Simulation summary

According to GFN1-xTB (tight binding), ordered InP₀.₈As₀.₂ in I-4m2, No. 119 ((001) biaxial strain, ε = -1.5%) has an energy relative to the unstrained structure of 2.836 meV atom⁻¹ and an avg. in-plane stress (+ = tension) of -1.122 GPa.

According to GFN1-xTB (tight binding), Ge₂Si in Imma, No. 74 ([001]–[100] shear strain: +1.5%) has an energy relative to the unstrained structure of 0.750 meV atom⁻¹ and a τ of 0.683 GPa.

At the MACE-MPA-0 (machine-learned potential) level, In₂GaAlO₆ in P-6m2, No. 187 (uniaxial [11-20] strain of +3%, laterally clamped) shows an energy relative to the unstrained structure of 7.941 meV atom⁻¹ and a longitudinal stress in uniaxial tension (+) or compression (−) of 7.127 GPa.

At the PET-OMat-S (machine-learned potential) level, CsCl-type LiHg in Pm-3m, No. 221 ([110] axis strained uniaxially by +1.5%) shows an energy relative to the unstrained structure of 0.759 meV atom⁻¹ and a longitudinal stress in uniaxial tension (+) or compression (−) of 0.865 GPa.